[HSE06] YScAu2Ga2 in P-3m1, (11-20) facet, film thickness 6.6 Å: calculated band gap = 0.00 eV
[r2SCAN] Mg2Pd4AuBi in R-3m, (11-20) facet, film thickness 6.8 Å: calculated band gap = 0.00 eV
[HSEsol] CaMgAu2 in R-3m, (11-20) surface, 11.6 Å film: calculated band gap = 0.00 eV
[HSE06] Au3In4Sb2 in Immm: calculated band gap = 0.00 eV